With DFT-r2SCAN, we obtain for triclinic BaAsF5 in P-1, triclinic a mean onsite force constant of the barium atoms of 97 N/m, a mean onsite force constant of the arsenic atoms of 369 N/m and a mean onsite force constant of the fluorine atoms of 103 N/m.
With r2SCAN + spin-orbit coupling, we obtain for CB electrons in trigonal AlSiTe3 in P-31m, trigonal a peak thermoelectric power factor per relaxation time at 300 K for a thermopower magnitude of 100 μV/K or more of 12 ×10¹⁰ W/(m K² s).